LDA predicts that MoBiI [#187] has a calculated E_gap of 0.00 eV.